With DFT-r2SCAN, we obtain for Li2Pt3P [P4132, cubic] a density of 11.60 g/cm³, an energy above competing phases of -85 meV/atom, a cohesive energy of 4.69 eV/atom and a states at Fermi level of 0.22 per eV per atom.
Calculations on PdPo7O16 [P1, triclinic] with Boltzmann equation in r2SCAN yield a share of the lattice thermal conductivity that is tunnelling between modes at 300 K by the Boltzmann equation in r2SCAN of 40.38 %, a ratio of the best direction's lattice thermal conductivity to the worst's at 300 K by the Boltzmann equation in r2SCAN of 1.36, a lattice thermal conductivity in its worst direction at 300 K by the Boltzmann equation in r2SCAN of 1.42 W/(m K), a mean width of the phonons, as a share of their frequency, in r2SCAN at 300 K of 4.2 % and a mean lattice thermal conductivity in r2SCAN at 300 K of 1.65 W/(m K).
Calculations on Dy3Mg13 [Pm-3m, cubic] with r2SCAN, at 300 K with vibrations yield a volume at 300 K with vibrations by r2SCAN of 24.41 Å³ per atom.
With r2SCAN+rVV10, we obtain for Cs4Te3Se2S [P1, triclinic] a formation energy of -1.0 eV/atom.
With DFT-PBEsol, we obtain for the (10-10) surface of Ti2VC3 [P63/mmc] a surface energy of 2.5 J/m2.
Calculations on NaSr3CBr3 [I4132, cubic] with DFT-r2SCAN yield a net magnetic moment of 0.0 μB/atom.
Calculations on LaSc3Te6 [C2/m, monoclinic] (temperature: 900, bands: hse06, carriers: electrons, doping: 19) with r2SCAN's bands fitted to HSE06's (with spin-orbit coupling) yield a band gap of the bands used, in HSE06 with spin-orbit coupling of 0.71 eV.
Calculations on Cs2Au5In8 [P-3m1, trigonal] (spin-orbit: if heavy) with the Boltzmann equation for a metal (on r2SCAN's electron-phonon coupling, with PBEsol's spin-orbit correction) yield a phonon-limited resistivity at 300 K in r2SCAN, with any correction for spin-orbit coupling of 37.79 μΩ cm, a phonon-limited resistivity at 300 K along the best direction of 25.27 μΩ cm, a ratio of the highest to the lowest resistivity by direction of 170.08, a mean free path of electrons at 300 K in r2SCAN, with any correction for spin-orbit coupling of 8.6 nm, a Drude lifetime of the electrons at 300 K in r2SCAN, with any correction for spin-orbit coupling of 10.5 fs and a resistivity at 300 K of a square wire 8 nm wide in r2SCAN, with any correction for spin-orbit coupling of 40.1 μΩ cm.